Simulation summary

HSE06@PBE gives InY2AlN4 (P-4m2) (-0.5% uniaxial strain along [100]) a calculated smallest direct gap of 1.821 eV. PBEsol predicts that a two-dimensional crystal of tin monoselenide (+1% biaxial strain in its plane) (remark: doubtful) has an effective mass of electrons of 0.14 m₀.